{"formula": "hexagonal Hf₃Pt₂NiAl₃", "sg": "P6̄2m, no. 189", "case": "(101̄0) surface, 12.2 Å film", "xc": "r2SCAN", "E_surf [J/m²]": 2.22}
{"formula": "IrAl3", "sg": "P63/mmc", "case": "Cd substituting for Ir, 12.5% Cd", "xc": "HSE06", "density of states within about 0.4 eV of the Fermi energy [states/eV per atom]": 0.236}
{"formula": "orthorhombic Sr₅Sn₃", "sg": "Fmmm, no. 69", "xc": "CAM-B3LYP", "calculated largest energy gap near the Fermi level [eV]": 2.008, "calculated E_gap (HOMO-LUMO) [eV]": 2.008}
{"formula": "cubic PtO₂ (platinum dioxide)", "sg": "Pa3̄, no. 205", "case": "(001) surface, 7.4 Å film", "xc": "HSE06", "remark": "doubtful: it includes the strain energy of another functional's geometry", "E_surf [J/m²]": 2.10}